DFT results

pristine iridium (111) substrate, surface Ir atom (bonded to 9 Ir, and to O of the adsorbate; level with the adsorbate-free surface's top heavy atom; one of 2 alike) beside intact adsorbed CF3COOH, adsorbed at a surface density of 0.98 × 10¹⁴ per cm² / r²SCAN on r²SCAN+rVV10 geometries / Bader charge on Ir in the ground state: 0.14 e / Ir Bader charge (core-hole state, incl. hole charge): -0.03 e / max–min spread in initial-state Ir 4f7/2 chemical shifts among like atoms: 0.08 eV